Computed values

We ran GGA-PBEsol on the (001) surface of monoclinic Rb₂VSe₅ (C2) (9.8-Å-thick slab) (remark: not the ground state) and found that its net magnetic moment μ is 0.00 μB per atom. When the (010) surface of orthorhombic Mn₂Fe₂Co (Fmmm) (3.9-Å-thick slab) is calculated with WC, the net magnetic moment μ is 1.19 μB per atom. When the (010) surface of orthorhombic TiMo₁₁ (Cmmm) (6.6-Å-thick slab) is calculated with r²SCAN, the calculated band gap is 0.00 eV. We ran GGA-PBEsol on Ti2Mo6Al (C2/m) and found that its calculated band gap is 0.00 eV. When zinc-blende CdTe (F-43m) is calculated with BLYP, the average electron effective mass is 0.04 m_0. Experiment gives CdTe (F-43m) an electron mass of 0.0963 m_e. When Hg4Mg6S2TeSe7 (Pm) is calculated with MACE-MPA-0 (machine-learned potential), the shear sound speed (polycrystalline) is 1.772 km s⁻¹ and the ΘD (elastic) is 193.9 K. When a neutral vacancy on the thallium sublattice (V_Tl) (6-fold site) in monoclinic Fr₂Tl₃I₅ (C2/m) (30-atom host supercell, chemical potentials taken from the elemental phases) is calculated with HSE (remark: doubtful: it includes the strain energy of another functional's geometry), the defect formation enthalpy ΔHf is 2.33 eV. When neutral gallium on the rhodium site (Ga_Rh) (site 3 of 3) in monoclinic Y₆Rh₅Ga (C2/m) (24-atom host supercell) is calculated with r²SCAN, the DOS near EF (about ±0.4 eV) is 0.521 states/eV per atom. When tetragonal Ag₆SnSO₈ (I4₁/amd) is calculated with MACE-MPA-0 (machine-learned potential), the formation energy per atom is -0.81 eV per atom. We ran HSE on Ba2InSe4 (P21/m) (remark: doubtful: it includes the strain energy of another functional's geometry) and found that its formation energy per atom is -1.54 eV per atom. When a (111) film of YbSn₃ (thickness ~11 Å, In replacing the outermost Sn atoms) is calculated with GGA-PBEsol (remark: doubtful), the DOS near EF (about ±0.2 eV) is 0.591 states/eV per atom. We ran DFT-LDA on a tungsten-for-niobium substitution (W_Nb) in tetragonal Rb₂NbSeCl₅ (I4mm) (1-in-4 replacement) and found that its total spin magnetic moment of the cell is 1 μB and its maximum local spin moment is 0.796 μB.